Simulation summary

With RPBE at r²SCAN's lattice, we obtain for the B_C–Si_C pair in 4H-silicon carbide (4H polytype, charge +1, C1 symmetry, atom: the defect's B, with 4 Si as neighbours) a highest local vibrational mode (LVM) frequency with only this atom allowed to move of 790 cm^-1.